Computed values

KMoO2F (P3121) by r2SCAN+rVV10 → calculated VBM–CBM gap 0.00 eV